{"compound": "Al5Ga2Sb7", "space_group": "R3m", "method": "r²SCAN+rVV10", "remark": "doubtful: it includes the strain energy of another functional's geometry", "formation energy from the elements [eV/atom]": -0.23}
{"compound": "Sn4AuPt", "space_group": "P4/mmm", "method": "PET-MAD-S 1.6 (machine-learned potential)", "formation energy from the elements [eV/atom]": -0.25}
{"compound": "CrW", "space_group": "Imma", "method": "DFT (LDA)", "remark": "doubtful: it includes the strain energy of another functional's geometry", "formation energy from the elements [eV/atom]": 0.10}
{"compound": "GaAl3BaO7", "space_group": "P63", "method": "MACE-MPA-0 (machine-learned potential)", "formation energy from the elements [eV/atom]": -2.93}
{"compound": "Ir3CoRh4Mn4Si4", "space_group": "P-43m", "method": "DFT-PBEsol", "formation energy from the elements [eV/atom]": -0.47}
{"compound": "Pb2SrCs2Se4", "space_group": "C2/m", "method": "BEEF-vdW", "remark": "doubtful: it includes the strain energy of another functional's geometry", "formation energy from the elements [eV/atom]": -1.13}
{"compound": "LiCuAg2ZrSe4", "space_group": "P-42m", "method": "SevenNet-0 (machine-learned potential)", "formation energy from the elements [eV/atom]": -0.70}
{"compound": "MoNbHf4C5N", "space_group": "P1", "method": "DFT-HSE06", "formation energy from the elements [eV/atom]": -0.73}
{"compound": "VAu8", "space_group": "I4/mmm", "method": "MACE-MPA-0 (machine-learned potential)", "remark": "not the ground state", "formation energy from the elements [eV/atom]": 0.02}
{"compound": "Co5Pt4Mn", "space_group": "P4/m", "method": "PET-OMat-S (machine-learned potential)", "formation energy from the elements [eV/atom]": -0.10}
{"compound": "VZr3Se8", "space_group": "R-3m", "system": "2D slab, 1 monolayer", "method": "r²SCAN+D3(BJ)", "remark": "doubtful: it includes the strain energy of another functional's geometry", "formation energy from the elements [eV/atom]": -1.25}
{"compound": "HfN", "space_group": "P63/mmc", "method": "MACE-MPA-0 (machine-learned potential)", "formation energy from the elements [eV/atom]": -1.78, "lab value": "HfN (NaCl type, Fm-3m): formation enthalpy = -369.4 kJ/mol"}
{"compound": "PdIr4Nb5", "space_group": "P4/mmm", "method": "DFT (LDA)", "remark": "doubtful: it includes the strain energy of another functional's geometry", "formation energy from the elements [eV/atom]": -0.50}
{"compound": "PtB", "space_group": "I4/mmm", "method": "PET-MAD-S 1.6 (machine-learned potential)", "formation energy from the elements [eV/atom]": -0.16}
{"compound": "Zn2In2O5", "space_group": "R3m", "method": "DFT-PBEsol", "formation energy from the elements [eV/atom]": -1.48}
{"compound": "Ga3In4Te6Se", "space_group": "P-1", "method": "SOGGA", "formation energy from the elements [eV/atom]": -0.26}